triclinic Au2WO4 in P-1, #2 / r2SCAN+rVV10 (remark: no self-trapped carrier was found) / self-trapping energy E_ST of a hole 0.00 eV
(010) triclinic Mg8GaSb7F40 surface in P1, #1 / r2SCAN meta-GGA / surface energy σ 0.33 J m⁻²
tetragonal FeCuSb in P4/nmm, #129 / r2SCAN meta-GGA / B_0 106 GPa
AgZn2GaSe4 in I-42m / HSE06 hybrid DFT / calculated E_g (direct) 1.88 eV
orthorhombic Ag2GeS3 in Cmc21, #36 / r2SCAN meta-GGA / high-frequency dielectric constant ε_∞ (r2SCAN) 7.20
Bi2O2(SO4) in C2/c, Ge on Bi's site / r2SCAN, against HSE06's band edges / donor depth below E_c 1.96 eV / defect acceptor level above the valence band edge 2.07 eV / distance of the deepest charge transition level from the closer band edge 1.96 eV
Hf2CuSi4 in Cmcm / DFT (PBEsol) / ΔE_f -0.61 eV/atom
orthorhombic ZrMoSi in Pnma, #62 / RPBE (remark: −2.18 eV on another face) / E_ads(N) from RPBE -1.64 eV